Computed values

Task: estimate the HSE06 hybrid DFT result for fluorite-type AuAl2.
Answer: near-Fermi-level density of states (DOS, window half-width ≈ 0.4 eV) 0.253 states/eV per atom